First-principles data

According to DD-RSH-CAM, Ni on Sn's site in rutile SnO2 (space group P42/mnm) (remark: less sure for a partly filled d or f shell; the host's gap may be too wide; this method missed its lab check) has a (+2/+1) CTL above the VBM of 1.25 eV, a (+2/+1) CTL below the CBM of 2.89 eV, a (+1/-1) CTL above the VBM of 1.62 eV, a (+1/-1) CTL below the CBM of 2.52 eV, a (-1/-2) CTL above the VBM of 2.76 eV and a (-1/-2) CTL below the CBM of 1.38 eV. At the TASK on r2SCAN+rVV10 geometries level, an MFM capacitor at 0 V (ferroelectric: tetragonal P4mm PbTiO3 (001), both electrodes: Pt (001)) (13 cation planes thick, ending in TiO2, fcc Pt strained to fit the film, abrupt single-domain model) (remark: the same calculation in r2SCAN+rVV10 missed its lab check; a band edge is near the Fermi level in r2SCAN+rVV10, so carriers may spill into the film; includes any change in the interface's bonding) shows a ferroelectric modulation of the electron barrier height (polarisation away from minus towards the electrode) of 0.61 eV. At the r2SCAN meta-GGA level, Pb replacing Mo at the coherent twin interface with (112) twin plane in cubic Mo (space group Im-3m, #229) shows a Bader charge of Pb at the site nearest the fault plane of -0.40 e, a distance between lead and its closest atom, for Pb on the site nearest the fault plane of 2.825 Å, a Bader charge on Pb in the bulk-like region far from the fault of -0.39 e, a shortest interatomic distance to Pb at a site far from the fault of 2.819 Å and a ΔV_rel at a site remote from the fault plane of 6.4 Å3. According to HSE06 + Boltzmann transport with a constant mean free path, orthorhombic CaAu2 (space group Imma, #74) (crystal structure from r²SCAN, cell edges a, b, c in order of increasing length) (remark: the same calculation in r2SCAN missed its lab check) has an apparent charge-carrier density from the modulus of the mean Hall constant at 295 K of 1.39 ×10²² cm⁻³ and a Hall mobility μH at 295 K per nanometer of mean free path of 2.96 cm²/Vs. According to harmonic transition-state theory on optB88-vdW//rev-vdW-DF2, the reaction CH3NH2* → CH2NH2* + H* on Al/Rh-terminated RhAl(110) (remark: the same calculation in rev-vdW-DF2 missed its lab check on barriers) has a log10 kf(200 °C) in s⁻¹ of 2.4, a log10 kf(300 °C) in s⁻¹ of 4.1, a log10 kf(400 °C) in s⁻¹ of 5.3, a log10 of the backward rate constant in site⁻¹ s⁻¹ at 300 °C and unit coverages of 5.9 and a log10 of the reactive sticking coefficient at 300 °C of -3.3. According to B3LYP-D4/C-PCM with no outer waters, the [Ce(C6H4O2)(H2O)7]⁺ cation in water (tricapped trigonal prismatic, doublet, ligand bound by 2 phenolic O; ligand, in any protonation state: catecholate) has a largest harmonic vibrational wave number ν̃ of 3841 cm⁻¹. At the RPBE-D3//r2SCAN+rVV10 level, (2,4-dimethylpentadienyl)(ethylcyclopentadienyl)ruthenium adsorbed on amorphous Al2O3 with 7.2 OH per nm² (coverage 0.90 per nm², intact) (remark: not checked against measurements; one small patch, and a learned potential made the glass; the surface is metastable, as it has a lower form) shows an E_ads (negative for stable adsorption) of -1.31 eV. At the ωB97M-V/SMD//B3LYP-D4 level, the second transition state in the aqueous cleavage of the Si-N bond of Si(NH2)2(OH)-N(SiH3)2 (a cluster model of silicon nitride) by H3PO4 (3 further explicit waters, etchant at 1 mol/L, associative path; at this point: H transfer) shows a Wiberg index of the scissile Si–N bond to the leaving group of 0.56, an IAO net charge q(Si) of the central atom of 1.75 e and a q_IAO(leaving N) of -1.22 e. At the PBE0-D3(BJ)/SMD//B3LYP-D4 with no outer waters and a literature proton hydration energy level, the aqueous deprotonation reaction [Ni(H2PO4)(H2O)5]⁺ → [Ni(HPO4)(H2O)5] + H⁺ (ligand, in any protonation state: phosphate) (remark: the same calculation in ωB97M-V/SMD missed its lab check; the method's mean absolute error on like measurements is 4.1 log units) shows a pKa (25 °C) of 5.2. According to rev-vdW-DF2, the splitting of adsorbed SiH2Cl into adsorbed SiHCl and one hydrogen adatom on the silicon-terminated (210) face of TiSi (axis lengths b < c < a) has a breaking Si-H bond distance at the TS of 2.03 Å, an imaginary frequency of the transition state (magnitude, rigid slab) of 702 cm⁻¹, a net QTAIM charge on the adsorbate in the transition state of -0.68 e and a ZPE correction to the forward barrier of -0.08 eV. According to r2SCAN meta-GGA, an O atom (bonded to 2 In and 1 Ga; 3.74 Å from the defect) at interstitial H (charge -1; as a hydroxyl; nearest metals Ga at 2.5 Å, In at 2.7 Å, Ga at 2.8 Å, In at 3.1 Å and Ga at 3.3 Å) in amorphous In-Ga-O with In:Ga = 1:1 (remark: not checked against measurements; a learned potential made the glass; it may ionize in a larger cell; metals trap two of the electrons, and in HSE06 such forms are almost never as stable as charge +1; includes a lasting rearrangement of the glass; without the cell's charged background, about 0.2 eV higher per unit of positive charge; with the core hole its sign may differ) has an initial-state O 1s binding energy relative to the average for oxygen in the defect-free film of -0.33 eV and a defect-induced initial-state shift in the O 1s binding energy of the same atom of -0.14 eV. According to r2SCAN + Kubo-Greenwood on PBEsol geometries, randomly distributed Ti vacancies in cubic TiC (space group Fm-3m, #225) (Ti-site fraction 24%, overall site fraction 12.0/100, no phonons, direction-averaged) (remark: not checked against measurements; many defects may have changed form on relaxing; some light atoms bonded to each other; not fully relaxed) has a residual (zero-temperature) resistivity of 283 μΩ-cm and a residual resistivity per unit defect concentration of 24 μΩ cm per % of sites. According to HSE06 hybrid DFT, •Si≡(Ge,O,Si) dangling bond near the interface of the HfO2/SiO2/Si0.75Ge0.25(001) stack with the Si0.75Ge0.25 strained to Si (0.6 Å into the Si0.75Ge0.25 from interface 1, the upper (001) face of Si0.75Ge0.25 against SiO2, total charge 0, reaction: Si-H + NH3 → Si-NH2 + H2) (remark: one path at one site in one model; the molecule starts bonded to another atom; an end point may not be fully relaxed; not checked against measurements) has an initial state (IS) energy with the noninteracting neutral passivated defect and NH3 gas molecule as the reference of -1.70 eV. At the GGA-PBEsol level, lanthanum- and gallium-doped Pca2_1 ZrO2 with the two dopants on 6.25% and 6.25% of the cation sites respectively and 3.12% of the O sites vacant for charge compensation (σ = 0, Zr28La2Ga2O62 SQS (one configuration), monodomain, direction 1 = longest axis, direction 3 = +P defined from the fluorite structure) (remark: not checked against measurements; the polar phase is strongly distorted) shows a piezoelectric tensor element e33 of -0.98 C/m2, a piezoelectric tensor element e31 of 1.70 C/m2, a piezoelectric tensor element e32 of -2.91 C/m2, a piezoelectric tensor element e15 of 0.00 C/m2 and a piezoelectric tensor element e24 of 0.90 C/m2. At the DFT-LDA level, a 3-layer stack of WS2 in AbA BaB AbA stacking (sites lettered from the bottom, anions in capitals) (remark: not checked against measurements) shows a site-averaged electrostatic potential difference φ_2 − φ_1 (layers indexed bottom to top) of 11.8 mV and a site-averaged electrostatic potential difference φ_3 − φ_2 (layers indexed bottom to top) of -11.8 mV. According to r2SCAN-D4//ωB97X-D3(BJ), gaseous cyclohexene (remark: this method's mean absolute error is over its lab check's limit) has a vertical ionisation energy (VIE) of 8.80 eV. At the r2SCAN+rVV10 level, the reaction Si-H + H2 → Si-H + H2 of one molecule with one Si-H bond in Si44N62H26 supercell representing amorphous SiN:H with 20 at% H (at one 1.48 Å bond picked as typical, with the attacked Si bonded to 1 H and 3 N, and the leaving H to 1 Si, before the molecule comes) (remark: the glass is a bond-switching model) shows a Bader effective charge of the Si being attacked of 2.99 e and a net Bader charge on the departing H of -0.67 e. According to r2SCAN+rVV10, the reaction Al-N + H2 → Al-H + H-N of one molecule with one Al-N bond in amorphous AlN (at one 1.9 Å bond picked as typical, with the attacked Al bonded to 4 N, and the leaving N to 4 Al at angles of 112°, 116° and 121° to the bond) (remark: not checked against measurements; a learned potential made the glass; the search is unsure in glasses with a metal) has an initial-state energy (molecule next to the bond) referenced to the free gas and the bare glass of 1.18 eV. At the r2SCAN meta-GGA level, S-doped GaAs (F-43m, 6.9×10²⁰ cm⁻³, 3.12% of As sites substituted) (neutral dopants arranged periodically, fixed undoped r2SCAN cell, without spin-orbit interaction) (remark: not checked against measurements) shows a rigid-band EF − E_CBM of the pure host at equal electron concentration of 0.747 eV and a density of states at EF with the host bands unperturbed and EF shifted to give the same electron concentration of 3.3e+21 per eV per cm³. According to transition-state theory with Eckart tunneling on r2SCAN-D4//ωB97X-D3(BJ), the gas-phase silylation Co(tmeda)Cl2 + Si2H6 → Co(tmeda)(SiH3)Cl + SiH3Cl (tmeda: tetramethylethylenediamine) (remark: not checked against measurements) has a log₁₀ of the second-order rate constant (cm³ molecule⁻¹ s⁻¹) in the infinite-pressure limit at 100 °C of -31.0, a log₁₀ of the second-order rate constant (cm³ molecule⁻¹ s⁻¹) in the infinite-pressure limit at 200 °C of -27.7, a log₁₀ of the second-order rate constant (cm³ molecule⁻¹ s⁻¹) in the infinite-pressure limit at 300 °C of -25.6 and a log₁₀ of the second-order rate constant (cm³ molecule⁻¹ s⁻¹) in the infinite-pressure limit at 400 °C of -24.0. At the HSE06 hybrid DFT level, Ti in an interstitial position (Ti_i) in baddeleyite-type HfO2 (charge -1, spin 1/2, about C1 symmetry, nucleus: Ti with 6 O at 2.05 to 2.64 Å and 3 Hf at 2.51 to 2.79 Å, part of the defect and with the most spin) (remark: transition-metal guests' couplings missed their lab check; much of the isotropic part may be the PAW potential's error; the orbital term is left out, and may be large) shows a ⁴⁷Ti Fermi contact term a_iso of -16.4 MHz. According to DD-PBE0 on r2SCAN+rVV10 geometries, perovskite CaTiO3 with 6 Hf for Ti in 8 formula units (one quasi-random cell, stress-free, space group P1) (remark: not checked against measurements) has a calculated VBM–CBM gap of 5.2 eV. At the CCSD(T)//ωB97X-D3(BJ) level, gaseous BCl(NMe3) (name: chloro(trimethylamine)boron) (remark: not checked against measurements) shows a vertical ionisation energy (VIE) of 6.82 eV and an adiabatic ionization energy of 6.10 eV. According to r2SCAN meta-GGA, an In atom (bonded to 5 O; 3.87 Å from the defect) at interstitial H (charge +1; as a hydroxyl; nearest metals Zn at 2.4 Å, Ga at 2.5 Å, Zn at 2.7 Å, Zn at 3.3 Å and Zn at 3.3 Å) in low-density non-crystalline InGaZnO4 (mass density 4.75 g/cm³) (remark: not checked against measurements; a learned potential made the glass; includes a lasting rearrangement of the glass; without the cell's charged background, about 0.2 eV higher per unit of positive charge; with the core hole its sign may differ) has an initial-state In 1s binding energy relative to the average for indium in the defect-free film of 0.02 eV and a defect-induced initial-state shift in the In 1s binding energy of the same atom of 0.09 eV.